Simulation summary

1. (101)-oriented alpha-cristobalite SiO2 with 4.9 Q3 Si-OH surface sites per nm², band of the Hf-Cl stretch of Cl bonded to Hf (2 modes per cell) at the reacting site after the step O-HfCl3* + H2O2 → O-HfCl2(OOH)* + HCl (earlier: HfCl4 binds at O-H and loses Cl as HCl), 1.6 nm² cell: r2SCAN+rVV10 (remark: not checked against measurements; the product may have lower forms; less sure, as it couples to atoms that were held) IR intensity per cell with the field normal to the surface 41 km/mol
2. Si(001)-2x1 with a chemisorbed H layer, band of the bend of GeH bonded to two Si (the lower in wavenumber of 2 such; one mode per cell) at the reacting site after the step H* + H* → H2(g) (with both atoms from the first of two neighbouring top atoms that aren't dimerised (SiH-H and GeH-H); each site atom also has an outer H), 2.4 nm² cell: r2SCAN+rVV10 (remark: not checked against measurements; the product may have lower forms) IR intensity per cell with the field normal to the surface 0.1 km/mol